Simulation summary

Within GFN1-xTB (tight binding), C in R-3m (+1% biaxial strain in the (0001) plane) is found to have a strain energy of 7.784 meV atom⁻¹ and a mean in-plane stress σ_∥ (positive = tensile) of 14.15 GPa.

Within RPBE, fluorite-type CoSi2 in Fm-3m, no. 225 (+2% biaxial strain in the (001) plane, other dimensions held) is found to have a calculated E_g of 0.0 eV.

Within r2SCAN+D3(BJ), yellow InI3 (+3% biaxial strain in the (001) plane) is found to have a V/N of 45 Å3/atom.

ScBN2 in Pmma was studied in vdW-DF, where its calculated minimum direct energy gap equals 1.357 eV.

Within HSE06, Li2TaNbO6 in R3, no. 146 is found to have a calculated minimum direct energy gap of 4.932 eV.

Within LDA, GeGa3SbS7 in P3m1, no. 156 is found to have an electronic density of states near the Fermi level (within about 0.4 eV) of 0.128 states/eV per atom.

Within MACE-MPA-0 (machine-learned potential), hematite (Fe2O3) (+3% biaxial strain in the (0001) plane) is found to have a strain energy of 19.22 meV atom⁻¹ and a mean in-plane stress σ_∥ (positive = tensile) of 9.665 GPa.

A sheet of ZrSnSe4 (-2.4% biaxial strain in its plane) was studied in PBEsol, where its E_vac − E_F equals 5.7 eV.

Within HSE06, Sn2ScTaO6 in Fm-3m, no. 225 (at 20 GPa) is found to have a calculated minimum direct energy gap of 2.650 eV.

fluorite-type MgF2 was studied in PBE, where its calculated E_g equals 6.1 eV. In the lab, MgF2 (P42/mnm) shows a band gap of 12.2 eV.

NaScSn2O6 in I-42m, no. 121 was studied in PBE, where its effective mass of electrons equals 0.32 m₀.

RbLaS2 in R-3m, no. 166 (+2% biaxial strain in the (0001) plane, other dimensions held) was studied in PBE, where its lowest optical phonon frequency at Γ (imaginary shown as negative) equals 58.21 cm-1.